hybrid DFT (HSE06) predicts that the (0001) face of Sr2Ca2Zn3 (#166) (8.8 Å slab) has a theoretical band gap of 0.00 eV.
hybrid DFT (HSE06) predicts that CoNi2Cu2Al5 (P4mm) has a theoretical band gap of 0.00 eV.
r2SCAN+SOC gives a neutral Rh vacancy in Ti2Rh (Cmcm) (36-atom cell, Ti-rich) (remark: doubtful: it includes the strain energy of another functional's geometry) an E_f of 0.93 eV.
r2SCAN+rVV10 gives the (100) face of Y4ZnGa3 (#44) (6.0 Å slab) a work function of 3.25 eV.